Computed values

TiTaWCo9 [P4mm]
functional: RPBE
density of states N(E) averaged over approximately EF ± 0.4 eV: 0.994 states/eV per atom